Simulation summary

β-Si₃N₄(0001) surface terminated with 6.0 Si-H and 6.0 NH groups per nm², reaction Si-H* + MoCl5 → Si-MoCl4* + HCl, 1.50 nm² cell; r2SCAN+rVV10 (remark: this method missed its lab check on barriers; an approximate top, which may be no true saddle); apparent activation energy relative to the separated reactants: 0.56 eV
bare W(110) surface, bis(ethylcyclopentadienyl)ruthenium adsorbed on a full inhibitor layer of butanethiol (bound by BuSH → C4H9S* + ½ H2; 6.1 per nm²), less one molecule per cell,, 1.48 nm² cell; r2SCAN+rVV10 (remark: the reference layer relaxed to a lower form); minimum distance between hydrogen atoms of the molecule and hydrogen atoms of the inhibitors: 2.33 Å; h(Ru) of the precursor above the uppermost heavy atom of the unperturbed layer: 3.3 Å; net QTAIM (Bader) charge of the adsorbed species: 0.00 e
bare TiN(100), reaction Cu(dmap)2 → Cu(dmap)* + dmap* (Cu(dmap)2 = bis(1-dimethylamino-2-propoxo)copper) at a full inhibitor layer of aniline (bound by aniline → C6H6N* + ½ H2; 4.5 per nm²), 1.78 nm² cell; r2SCAN+rVV10 (remark: not checked against measurements; a surface atom is drawn up, over an unknown barrier; from a constrained structure, not a true saddle); apparent activation energy relative to the separated reactants: 3.89 eV; ΔETS = ETS(with inhibitor) − ETS(without inhibitor), best site on each surface: 7.50 eV
bare Ru(0001) surface, reaction 2 PC8H18O3* → P2C16H34O5* + H2O* at a full inhibitor layer of octylphosphonic acid (bound by OctPO3H2 → PC8H18O3* + ½ H2; 5.7 per nm²), 1.57 nm² cell; transition-state theory on rev-vdW-DF2//r2SCAN+rVV10 (remark: r2SCAN+rVV10 missed its lab check on layers' densities and losses; the reference surface relaxed to a lower form; with estimated vibrations); Arrhenius activation energy Ea,f of the forward step, T = 250 °C: 1.71 eV; log10[k₊ (s⁻¹)] for the forward reaction at 250 °C: -2.8; log10(r_fwd / s⁻¹) per site at 250 °C, reverse reaction neglected: -2.8
bare Cu(111), reaction RuCpEt(CO)2 → Ru(C5H5)Et(CO)* + CO* (RuCpEt(CO)2 = dicarbonyl(cyclopentadienyl)(ethyl)ruthenium) at a full inhibitor layer of butanethiol (bound by BuSH → C4H9S* + ½ H2; 6.1 per nm²), 1.48 nm² cell; rev-vdW-DF2//r2SCAN+rVV10 (remark: not checked against measurements; a surface atom is drawn up, over an unknown barrier; from a constrained structure, not a true saddle; its electronic state is in doubt); apparent activation energy relative to the separated reactants: 3.45 eV; activation energy from the adsorbed state: 3.80 eV; ΔETS = ETS(with inhibitor) − ETS(without inhibitor), best site on each surface: 3.62 eV
α-cristobalite SiO₂(101) slab with 4.9 Si-H terminations per nm² of surface, reaction Ru(PhEt)(Et-chd) → Ru(PhEt)* + Et-chd (with further changes of bonds; Ru(PhEt)(Et-chd) = (1-ethyl-1,4-cyclohexadiene)(ethylbenzene)ruthenium), 1.63 nm² cell, gas at 10 Pa; transition-state theory on r2SCAN+rVV10 (remark: this method missed its lab check on sticking probabilities; a lower path may exist; an upper limit; from a constrained structure, not a true saddle; with estimated vibrations); Arrhenius activation energy of the reaction from the adsorbed state at 250 °C: 1.49 eV; log10(ν / s⁻¹) of the reaction out of the adsorbed state at 250 °C: 13.4; common logarithm of the forward reaction rate coefficient (per second, from the adsorbed state) at 250 °C: -0.9; log10 of the reactive sticking coefficient at 250 °C: -13.7
OH-terminated monoclinic HfO₂(1̄11) (2.3 terminal and 2.3 bridging OH nm⁻²), reaction O-H* + HfCp(NMe2)3 → O-Hf(NMe2)3* + CpH (HfCp(NMe2)3 = (cyclopentadienyl)tris(dimethylamido)hafnium), 1.31 nm² cell, gas at 10 Pa; transition-state theory on ωB97M-V//r2SCAN+rVV10 (remark: r2SCAN+rVV10 missed its lab check on sticking probabilities; a lower path may exist; with estimated vibrations); log10 of the net rate per site in s⁻¹ at 150 °C, ignoring competing reactions: 2.3; log10 of the net rate per site in s⁻¹ at 250 °C, ignoring competing reactions: 1.2; log10 of the net rate per site in s⁻¹ at 350 °C, ignoring competing reactions: 0.3; log10 of the net rate per site in s⁻¹ at 450 °C, ignoring competing reactions: -0.3
bare Mo(110) surface, reaction Mo(cht)(CO)3 → Mo(cht)(CO)3* (between the inhibitors; Mo(cht)(CO)3 = tricarbonyl(cycloheptatriene)molybdenum) at a full inhibitor layer of bis(dimethylamino)dimethylsilane (bound by SiMe2(NMe2)2 → SiC6H17N2* + ½ H2; 2.0 per nm²), 1.54 nm² cell, gas at 10 Pa; transition-state theory on optB88-vdW//r2SCAN+rVV10 (remark: not checked against measurements; from a constrained structure, not a true saddle; the inhibitors move aside, over an unknown barrier; the top may be a constrained point on the way into the layer; with estimated vibrations); common logarithm of the forward reaction rate coefficient (per second, from the adsorbed state) at 250 °C: 1.3
a-MoO₃ with 4.1 OH/nm² (Mo native oxide model), bis(ethylcyclopentadienyl)ruthenium adsorbed on a full inhibitor layer of aniline (bound by aniline + OH* → C6H6N* + H2O; 2.7 per nm²), 1.46 nm² cell; transition-state theory on optB88-vdW//r2SCAN+rVV10 (remark: not checked against measurements; one patch of a glass that a learned potential made; with estimated vibrations); Arrhenius Ea for molecular desorption at 250 °C: 1.16 eV; log10 of the rate coefficient for molecular desorption in s⁻¹ at 150 °C: 4.4; log10 of the rate coefficient for molecular desorption in s⁻¹ at 250 °C: 7.0; log10 of the rate coefficient for molecular desorption in s⁻¹ at 350 °C: 8.8
bare amorphous Al2O3, tricarbonyl(2,3-dimethylbutadiene)ruthenium adsorbed, 1.11 nm² cell; ωB97M-V//r2SCAN+rVV10 (remark: not checked against measurements; one patch of a glass that a learned potential made); E_ads of the molecule (negative = bound): -1.15 eV